Simulation summary

Within r²SCAN, a (0 0 1)-oriented HfPd4Au4 surface [I4/mmm] (3.9-Å-thick slab) is found to have a mean distance to the nearest neighbour of 2.664 Å, a distance between the film's outermost nuclei of 1.966 Å and a shortest distance between two atoms of 2.545 Å.
The (010) surface of CdHg2Te3 [Cc] (20.7 Å film) was studied in r²SCAN, where its mean distance to the nearest neighbour equals 2.811 Å, its distance between the film's outermost nuclei equals 19.04 Å and its shortest distance between two atoms equals 2.771 Å.
Within r²SCAN, a (10-10)-oriented Hf2IrAl3 surface [P6_3/mmc] (9.0-Å-thick slab) is found to have a mean distance to the nearest neighbour of 2.704 Å, a distance between the film's outermost nuclei of 7.786 Å and a shortest distance between two atoms of 2.534 Å.
The (110) surface of Fe2CoPt3 [P2/m] (9.2 Å film) was studied in r²SCAN, where its mean distance to the nearest neighbour equals 2.557 Å, its distance between the film's outermost nuclei equals 8.321 Å and its shortest distance between two atoms equals 2.469 Å.
Within r²SCAN, the (11-20) surface of Sc2SiSe [R-3m] (3.8 Å film) is found to have a mean distance to the nearest neighbour of 2.574 Å, a distance between the film's outermost nuclei of 2.331 Å and a shortest distance between two atoms of 2.559 Å.
Within r²SCAN, a (0 0 1)-oriented Ti5Se4 surface [I4/m] (3.4-Å-thick slab) is found to have a mean distance to the nearest neighbour of 2.504 Å, a distance between the film's outermost nuclei of 2.721 Å and a shortest distance between two atoms of 2.500 Å.
a (0 0 1)-oriented AgFeO2 surface [C2/c] (5.0-Å-thick slab) was studied in PBEsol, where its mean distance to the nearest neighbour equals 1.907 Å, its distance between the film's outermost nuclei equals 3.362 Å and its shortest distance between two atoms equals 1.828 Å.
Within r²SCAN, a (1 0 1)-oriented Ti3RuZn2 surface [P4/mmm] (8.8-Å-thick slab) is found to have a mean distance to the nearest neighbour of 2.605 Å, a distance between the film's outermost nuclei of 7.909 Å and a shortest distance between two atoms of 2.417 Å.
The (11-20) surface of NiAs-type MgTe [P63/mmc] (10.5 Å film) was studied in HSE06, where its mean distance to the nearest neighbour equals 2.855 Å, its distance between the film's outermost nuclei equals 8.918 Å and its shortest distance between two atoms equals 2.810 Å.
a (1 1 0)-oriented TiTe4 surface [P4/mcc] (18.2-Å-thick slab) was studied in r²SCAN, where its mean distance to the nearest neighbour equals 2.840 Å, its distance between the film's outermost nuclei equals 17.87 Å and its shortest distance between two atoms equals 2.690 Å.
Within r²SCAN, a (1 0 1)-oriented ZrCr2Al4 surface [I4/mmm] (11.8-Å-thick slab) is found to have a mean distance to the nearest neighbour of 2.485 Å, a distance between the film's outermost nuclei of 10.49 Å and a shortest distance between two atoms of 2.137 Å.
a (1 0 0)-oriented NiSeO3 surface [Pnma] (5.8-Å-thick slab) was studied in HSE06 (remark: not the ground state), where its mean distance to the nearest neighbour equals 1.766 Å, its distance between the film's outermost nuclei equals 4.848 Å and its shortest distance between two atoms equals 1.695 Å.
Within r²SCAN, a (1 0 0)-oriented ZrRuPdGa surface [I-4m2] (4.2-Å-thick slab) is found to have a mean distance to the nearest neighbour of 2.589 Å, a distance between the film's outermost nuclei of 2.554 Å and a shortest distance between two atoms of 2.586 Å.
Within HSE06, the (100) surface of RbLi2F3 [I4/mmm] (7.7 Å film) is found to have a mean distance to the nearest neighbour of 2.017 Å, a distance between the film's outermost nuclei of 5.988 Å and a shortest distance between two atoms of 1.796 Å.
a (0 1 0)-oriented In5NP2As2 surface [Cm] (4.1-Å-thick slab) was studied in r²SCAN, where its mean distance to the nearest neighbour equals 2.347 Å, its distance between the film's outermost nuclei equals 3.526 Å and its shortest distance between two atoms equals 2.063 Å.
Within PBEsol, a (1 0 0)-oriented ErPt surface [Pnma] (3.5-Å-thick slab) is found to have a mean distance to the nearest neighbour of 2.751 Å, a distance between the film's outermost nuclei of 2.232 Å and a shortest distance between two atoms of 2.751 Å.
Within r²SCAN, a (1 0 0)-oriented TiCo surface [Pnma] (10.4-Å-thick slab) is found to have a mean distance to the nearest neighbour of 2.376 Å, a distance between the film's outermost nuclei of 9.434 Å and a shortest distance between two atoms of 2.362 Å.
Within r²SCAN, a (1 0 0)-oriented AlSnS2 surface [I4/mcm] (15.6-Å-thick slab) is found to have a mean distance to the nearest neighbour of 2.394 Å, a distance between the film's outermost nuclei of 13.91 Å and a shortest distance between two atoms of 2.275 Å.
Within PBEsol, a (1 0 0)-oriented melilite-type Be2Pr2GeO7 surface (3.8-Å-thick slab) (remark: not the ground state) is found to have a mean distance to the nearest neighbour of 1.696 Å, a distance between the film's outermost nuclei of 2.547 Å and a shortest distance between two atoms of 1.522 Å.
Within r²SCAN, a (10-10)-oriented SrNiSi2 surface [R-3m] (4.5-Å-thick slab) is found to have a mean distance to the nearest neighbour of 2.496 Å, a distance between the film's outermost nuclei of 2.809 Å and a shortest distance between two atoms of 2.256 Å.
Within PBEsol, a (110) film of Au2Al (~10 Å thick, outermost Au replaced by Cu) is found to have a mean distance to the nearest neighbour of 2.528 Å, a height between the outermost atoms of 8.222 Å and a distance from a replaced site to the nearest atom of the rest of the film of 2.399 Å.
Within PBEsol, a (110) film of Y2ZnIn (~10 Å thick, outermost In replaced by Al) is found to have a mean distance to the nearest neighbour of 3.066 Å, a height between the outermost atoms of 7.689 Å and a distance from a replaced site to the nearest atom of the rest of the film of 3.145 Å.
Within r²SCAN, a (1 0 0)-oriented In2Ga2BAs5 surface [I-4m2] (5.9-Å-thick slab) is found to have a mean distance to the nearest neighbour of 2.390 Å, a distance between the film's outermost nuclei of 4.701 Å and a shortest distance between two atoms of 2.040 Å.
Within HSE06, the (11-20) surface of Pb4CdS3Se2 [R3m] (4.2 Å film) is found to have a mean distance to the nearest neighbour of 2.679 Å, a distance between the film's outermost nuclei of 2.175 Å and a shortest distance between two atoms of 2.598 Å.
a (10-10)-oriented Ga5AlN3As3 surface [P31m] (16.0-Å-thick slab) was studied in r²SCAN, where its mean distance to the nearest neighbour equals 2.058 Å, its distance between the film's outermost nuclei equals 15.50 Å and its shortest distance between two atoms equals 1.868 Å.
a (1 1 0)-oriented wurtzite-stannite Ag2ZnSiS4 surface (10.0-Å-thick slab) was studied in HSE06, where its mean distance to the nearest neighbour equals 2.244 Å, its distance between the film's outermost nuclei equals 9.059 Å and its shortest distance between two atoms equals 2.081 Å.
Within HSE06, a (0 1 0)-oriented Cd3HgS3Se surface [Cm] (6.3-Å-thick slab) is found to have a mean distance to the nearest neighbour of 2.498 Å, a distance between the film's outermost nuclei of 4.665 Å and a shortest distance between two atoms of 2.444 Å.
Within r²SCAN, a (1 0 0)-oriented SrAgCu surface [I-4m2] (6.4-Å-thick slab) is found to have a mean distance to the nearest neighbour of 2.713 Å, a distance between the film's outermost nuclei of 4.407 Å and a shortest distance between two atoms of 2.362 Å.
The (001) surface of AgSn2Bi [Cmcm] (12.8 Å film) was studied in PBEsol, where its mean distance to the nearest neighbour equals 2.902 Å, its distance between the film's outermost nuclei equals 11.13 Å and its shortest distance between two atoms equals 2.802 Å.
a (1 0 0)-oriented CrRu2 surface [Pnma] (5.1-Å-thick slab) was studied in r²SCAN, where its mean distance to the nearest neighbour equals 2.436 Å, its distance between the film's outermost nuclei equals 4.092 Å and its shortest distance between two atoms equals 2.352 Å.
The (10-10) surface of Sc2Ni3Zn [P63/mmc] (8.6 Å film) was studied in r²SCAN, where its mean distance to the nearest neighbour equals 2.494 Å, its distance between the film's outermost nuclei equals 7.233 Å and its shortest distance between two atoms equals 2.303 Å.
A (001) film of MgTaGe (thickness t ≈ 14 Å (ordered-cell indices), In substitution at the outermost Mg sites) was studied in PBEsol, where its mean distance to the nearest neighbour equals 2.754 Å, its height between the outermost atoms equals 11.72 Å and its distance from a replaced site to the nearest atom of the rest of the film equals 2.818 Å.